First-principles data

crystal, space group, functional, remark, net magnetic moment μ [μ_B/atom]
alpha-MnMoO4, C2/m, r²SCAN+D3, D3 may have made this false; in its own antiferromagnetic order, 0.00